HfZrO4 (P-4m2), Cu substituting for Zr, 1 in 4 by PBEsol => M_tot per cell 1 μ_B, largest local magnetic moment (spin contribution) 0.346 μ_B
wurtzite AlAs (P6_3mc), Ge at the Al position (Ge_Al), 1 in every 18 substituted by PBE (remark: doubtful) => M_tot per cell 0.430 μ_B, largest local magnetic moment (spin contribution) 0.049 μ_B
Ge2Si5 (Cm), neutral Ge vacancy (site 3 of 4), 42-atom cell by LDA => M_tot per cell 0.000 μ_B, largest local magnetic moment (spin contribution) 0.000 μ_B
InGa3As2Sb2 (P3m1), neutral As monovacancy (V_As) (next to 4 Ga), (0001)-oriented, in-plane biaxial strain of +1.6%, supercell size 32 atoms by PW91 (remark: doubtful) => M_tot per cell 0.316 μ_B, largest local magnetic moment (spin contribution) 0.023 μ_B
AuAlV2O7 (C2), W substituting for V, 1 in 6 by revPBE => M_tot per cell 1 μ_B, largest local magnetic moment (spin contribution) 0.379 μ_B
β-Si3N4 (P6_3/m), neutral Si monovacancy (V_Si), calculated in a cell of 28 atoms by PBEsol (remark: doubtful: the moment doesn't fit the electron count, so bands are partly filled on this k-mesh) => M_tot per cell 3.695 μ_B, largest local magnetic moment (spin contribution) 0.652 μ_B
Zr3GeO8 (I-42m), Lu at the Zr position (Lu_Zr) (4-fold site), 1 in every 6 substituted by WC => M_tot per cell 0.985 μ_B, largest local magnetic moment (spin contribution) 0.102 μ_B
CaHf2O5 (Cmcm), N substituting for O (next to 2 Ca and 2 Hf), 1 in 20 by LAK => M_tot per cell 1 μ_B, largest local magnetic moment (spin contribution) 0.577 μ_B
MnSe (P-3m1), neutral Se monovacancy (V_Se), calculated in a cell of 36 atoms by LAK => M_tot per cell 0.000 μ_B, largest local magnetic moment (spin contribution) 4.332 μ_B
CaV2O6 (C2/m), Mo at the vanadium position (Mo_V), Mo doping level: 25% by PBEsol => M_tot per cell 1 μ_B, largest local magnetic moment (spin contribution) 0.182 μ_B
CuPt-ordered InGaAs2, neutral In monovacancy (V_In), calculated in a cell of 28 atoms by r2SCAN (remark: doubtful) => M_tot per cell 0.476 μ_B, largest local magnetic moment (spin contribution) 0.117 μ_B
BaZrO3 (Cmmm), neutral Ba vacancy, under +0.8% of biaxial strain in the (110) plane, 30-atom cell by PBE (remark: doubtful: the moment doesn't fit the electron count, so bands are partly filled on this k-mesh) => M_tot per cell 1.576 μ_B, largest local magnetic moment (spin contribution) 0.133 μ_B
CaMg2Bi2 (P-3m1), neutral Bi self-interstitial (Bi_i), calculated in a cell of 30 atoms by PBEsol (remark: doubtful) => M_tot per cell 0.266 μ_B, largest local magnetic moment (spin contribution) 0.029 μ_B
HfZrSi2O8 (I-4m2), neutral Si vacancy (site 2 of 2), 36-atom cell by r2SCAN+D3(BJ) => M_tot per cell 4 μ_B, largest local magnetic moment (spin contribution) 0.830 μ_B
Mg2HfSiO6 (R3), neutral Mg-on-Si antisite, 40-atom cell by PBE+rVV10L => M_tot per cell 1.998 μ_B, largest local magnetic moment (spin contribution) 0.153 μ_B
LaBiFe2O6 (R3), Co at the Fe position (Co_Fe) (site 1 of 2), 1 in every 6 substituted by RPBE => M_tot per cell 1 μ_B, largest local magnetic moment (spin contribution) 3.717 μ_B
K2PtCl4 (P4/mmm), S substituting for Cl, 1 in 16 by vdW-DF => M_tot per cell 1 μ_B, largest local magnetic moment (spin contribution) 0.590 μ_B
CdZnIn4O8 (I-4m2), N at the O position (N_O) (next to 3 In and 1 Zn), 1 in every 16 substituted by PBEsol => M_tot per cell 1 μ_B, largest local magnetic moment (spin contribution) 0.462 μ_B
Al2PAs (P3m1), Zn at the Al position (Zn_Al) (site 3 of 6), 1 in every 24 substituted by LDA (remark: doubtful: the moment doesn't fit the electron count, so bands are partly filled on this k-mesh) => M_tot per cell 0.556 μ_B, largest local magnetic moment (spin contribution) 0.114 μ_B
LiBiO3 (R-3c), N at the O position (N_O), N doping level: 16.7% by PBEsol => M_tot per cell 1 μ_B, largest local magnetic moment (spin contribution) 0.345 μ_B
GeSi2N4 (Cc), neutral N monovacancy (V_N) (site 3 of 4), calculated in a cell of 28 atoms by PBE => M_tot per cell 0.999 μ_B, largest local magnetic moment (spin contribution) 0.203 μ_B
ScGe2SbTe5 (P3m1), In at the Ge position (In_Ge) (site 2 of 2), 1 in every 8 substituted by LDA (remark: doubtful) => M_tot per cell 0.000 μ_B, largest local magnetic moment (spin contribution) 0.000 μ_B
HgZnSiSe4 (I-4), neutral Hg vacancy, 35-atom cell by PBEsol (remark: doubtful: the moment doesn't fit the electron count, so bands are partly filled on this k-mesh) => M_tot per cell 1.71 μ_B, largest local magnetic moment (spin contribution) 0.266 μ_B
CdSnF6 (R-3), neutral Cd-on-Sn antisite (Cd_Sn), (0001)-oriented, in-plane biaxial strain of +1.2%, supercell size 32 atoms by PBEsol (remark: doubtful) => M_tot per cell 2 μ_B
H2InCrO4 (Pm), neutral H self-interstitial (H_i), calculated in a cell of 32 atoms by PBE => M_tot per cell 12.93 μ_B, largest local magnetic moment (spin contribution) 3.118 μ_B
ScInAlN3 (P3m1), neutral Al vacancy, 24-atom cell by LDA (remark: doubtful: the moment doesn't fit the electron count, so bands are partly filled on this k-mesh) => M_tot per cell 1.228 μ_B, largest local magnetic moment (spin contribution) 0.268 μ_B
MnSbSe2I (C2/m), Sn at the Sb position (Sn_Sb), Sn doping level: 16.7% by HSE06 => M_tot per cell 29 μ_B
SiGe (P3m1), Sb at the Si position (Sb_Si) (site 2 of 6), 1 in every 18 substituted by LDA (remark: doubtful) => M_tot per cell 0.000 μ_B, largest local magnetic moment (spin contribution) 0.000 μ_B
SiO2 (P1), neutral H interstitial, 24-atom cell by PBE => M_tot per cell 1 μ_B
HfTiO4 (I-4m2), N at the O position (N_O) (next to 2 Hf and 1 Ti), 1 in every 20 substituted by PBE => M_tot per cell 1 μ_B
K2PdCl6 (Fm-3m), Se at the Cl position (Se_Cl), 1 in every 24 substituted by r2SCAN (remark: doubtful) => M_tot per cell 1 μ_B, largest local magnetic moment (spin contribution) 0.701 μ_B
Hg4ZnSe5 (R3m), Au at the Hg position (Au_Hg) (site 4 of 4), Au doping level: 8.33% by PBE (remark: doubtful) => M_tot per cell 0.085 μ_B, largest local magnetic moment (spin contribution) 0.012 μ_B